According to PBEsol ΔSCF on r2SCAN+rVV10 geometries, a surface Ru atom (bonded to 9 Ru, and to C of the adsorbate; 0.2 Å above the adsorbate-free surface's top heavy atom; one of 2 alike) beside the adsorbed product of the step W(CO)6 → W(CO)5* + CO* on bare Ru(0001) (coverage 0.99 per nm²) (remark: its lab check passed, but had no case like this; the product may have lower forms) has a Ru 3d5/2 binding energy (referenced to the Fermi level, calibrated to one measured line) of 279.70 eV and a ΔBE(Ru 3d5/2) vs. the substrate peak of -0.29 eV.

At the PBEsol ΔSCF on r2SCAN+rVV10 geometries level, a Ru atom (in a molecule with no bond to the surface; bonded to 10 C) of intact adsorbed RuCp2 on hydroxylated α-Al2O3(0001) slab carrying 15.3 bridging OH groups per square nanometer of surface (coverage 0.73 per nm²) (remark: its lab check passed, but had no case like this; its calibration, in a metal, may not carry over; less sure for a transition metal in a compound) shows an EB(Ru 3d5/2) (adsorbate-free surface E_vac = 0, calibrated to one experimental line) of 284.85 eV.